First-principles data

At the OFR2 level, Sn2Si2Ge (R3m) (-0.8% uniaxial strain along [0001]) shows a N(E) within ~0.2 eV of EF of 0.030 states/eV per atom.
At the HISS level, Sc2PtAg (No. 123) (remark: doubtful) shows a N(E) within ~0.2 eV of EF of 0.446 states/eV per atom.
At the HSE03 level, In3As2 (P-3m1) shows a N(E) within ~0.2 eV of EF of 0.302 states/eV per atom.
At the MACE-MPA-0 (machine-learned potential) level, Al2PSb (No. 26) (-1.2% strain applied along the [001] axis) shows an average volume per atom of 24.7 Å3/atom.
At the HSE06 hybrid DFT level, GdCuO2 (No. 194) (under an applied pressure of 3 GPa) (remark: without LO-TO splitting) shows an ω_max(Γ) of 743 cm⁻¹.
At the r2SCAN meta-GGA level, TaPTe (No. 12) shows a N(E) within ~0.4 eV of EF of 0.403 states/eV per atom and a maximum phonon frequency at Γ (simulation cell) of 330.9 cm⁻¹.
According to r²SCAN+D3(BJ), CuAgTe4O10 (P-1) has an electron band mass of 1.04 m₀.
At the PET-MAD-S 1.6 (machine-learned potential) level, LaYP2 (No. 123) shows an arithmetic mean of the Voigt and Reuss shear moduli of 53.95 GPa, an aggregate Young's modulus Y (VRH) of 131.4 GPa, a C11 of 144.1 GPa, a C12 of 67.00 GPa, a C13 of 21.67 GPa and a C33 of 190.7 GPa.